DFT results

With DFT-HSE06, we obtain for Fe2Ni9Ge [P4/mmm] a calculated Eg of 0.0 eV.